We ran PBEsol on tetragonal PtPd$_3$Si$_2$ (I$\bar{4}$2d) (remark: doubtful) and found that its energy of mixing from Pt2Si and Pd2Si in the I4/mmm structure is -12.96 meV/atom.